DFT results

[r2SCAN] calcium zinc silicide Ca3Zn2Si4 in C2/m, #12: L* value = 71, a* coordinate in CIELAB color space = -5, b* (CIELAB color) = -1, CIELAB chroma = 5
[r²SCAN+rVV10] LaY2Se4 in Cmcm: L* value = 47, a* coordinate in CIELAB color space = 0.00, b* (CIELAB color) = -10, CIELAB chroma = 10